Simulation summary

## Ru$_2$Nb$_2$TiN$_5$ [P3m1, no. 156]
DFT (r2SCAN) results
average volume per atom: 10.5 Å³ per atom

## BiCaKI$_6$ [P312, no. 149]
DFT (r2SCAN) results
lowest zone-center optical phonon frequency (negative if imaginary): 19.10 cm-1
average high-frequency dielectric constant: 3.851
directionally averaged long-wavelength refractive index: 1.962
n$_e$ − n$_o$: -0.130

## tetragonal strontium hafnium oxide [I4/mcm, no. 140]
hybrid DFT (HSE06) results
calculated bandgap energy: 5.65 eV
measured: SrHfO3 (cubic perovskite, Pm-3m): band gap 6.1 eV

## ZrZnIr$_2$ [I4/mmm, no. 139]
PET-OMat-S (machine-learned potential) results
highest phonon frequency at q = 0 for the cell used in the calculation: 229.8 cm-1

## AlAu$_3$Ag [Cm, no. 8]
DFT (PBEsol) results
formation energy from the elements: -0.21 eV atom⁻¹

## Li$_4$OI$_2$ [I4/mmm, no. 139]
WC results
electron effective mass: 0.36 m₀

## Al$_2$CuPt$_3$ [P3m1, no. 156]
OFR2 results
formation energy from the elements: -0.32 eV atom⁻¹

## CuPdPtHf [I$\bar{4}$m2, no. 119], +1.6% (001) biaxial strain
rMS-RPBEl results
remark: doubtful
E$_{strain}$: 5.872 meV/atom

## Mg$_3$HgS$_2$Se$_2$ [Pmm2, no. 25]
PET-OMat-S (machine-learned potential) results
Voigt–Reuss–Hill shear modulus: 16.60 GPa
Hill Young's modulus E$_H$: 44.68 GPa
ν (Hill average): 0.346
speed of sound (longitudinal, polycrystalline): 4.211 km/s
transverse elastic wave velocity in the polycrystal: 2.043 km/s
θ$_D$ from the mean sound velocity: 231.1 K

## AcHgO6I [P312], +2% biaxial strain in the (10-10) plane
hybrid DFT (HSE06) results
calculated min. direct gap: 3.074 eV

## Pd$_5$Ti$_3$ [P4/mmm, no. 123]
hybrid DFT (HSE06) results
calculated bandgap energy: 0.00 eV

## SnSrN$_2$ [I$\bar{4}$2d, no. 122]
DFT (PBEsol) results
average volume per atom: 16.8 Å³ per atom